ordered Hg₀.₅Zn₀.₅Te (space group P3m1), ε_biax = +0.75% in the (0001) plane by DFT-PBE => lattice constant a 4.559 Å, lattice constant c 7.439 Å, density 6.464 g/cm³, mean distance to the nearest neighbour 2.743 Å, shortest distance from Te to its first shell of neighbours 2.685 Å, longest distance from Te to its first shell of neighbours 2.859 Å
ZnHgSSe (space group R3m), +1% uniaxial strain along [11-20] by DFT-PBEsol => lattice constant a 4.068 Å, lattice constant c 19.91 Å, density 6.535 g/cm³, mean distance to the nearest neighbour 2.405 Å, shortest distance from Zn to its first shell of neighbours 2.308 Å, longest distance from Zn to its first shell of neighbours 2.479 Å
TaVN₂ (space group P3m1), -3% [0001] uniaxial strain by DFT-r2SCAN => lattice constant a 3.557 Å, lattice constant c 12.26 Å, density 9.638 g/cm³, mean distance to the nearest neighbour 1.995 Å, shortest distance from V to its first shell of neighbours 1.912 Å, longest distance from V to its first shell of neighbours 2.070 Å
Li₄CuAsF₃ (space group P6/mmm), +0.75% [0001] uniaxial strain by DFT-PBEsol => lattice constant a 5.155 Å, lattice constant c 4.954 Å, density 3.251 g/cm³, mean distance to the nearest neighbour 1.990 Å, shortest distance from Li to its first shell of neighbours 1.851 Å, longest distance from Li to its first shell of neighbours 1.851 Å